Calculated properties

formula	symmetry	method	result
MgNi2O4	P-1	r2SCAN+U	antiferromagnetic ordering temperature 27 K; magnetic transition temperature from mean-field theory (MFT) 55 K; ΘCW 16 K; bandwidth of the spin-wave dispersion 33 meV; highest magnon speed 2.7 km s⁻¹; smallest spin wave velocity 0.65 km s⁻¹
C6H16Br2GeP2	C2/c	r2SCAN+rVV10	E_form -0.26 eV atom⁻¹
Na2Mg(H2P2O7)2·4H2O	P21/m	r2SCAN+rVV10	number of electrons in occupied 1s states per H atom 0.4; occupied H 1s band center relative to the valence band maximum -6.47 eV; number of electrons in occupied 3p states per P atom 1.1; occupied P 3p band center relative to the valence band maximum -5.24 eV; number of electrons in occupied 2p states per O atom 5.0; occupied O 2p band center relative to the valence band maximum -2.83 eV
HoCrB4	Pbam	r2SCAN meta-GGA	average QTAIM charge of Ho 1.67 e; average QTAIM charge of Cr 0.90 e; average QTAIM charge of B -0.64 e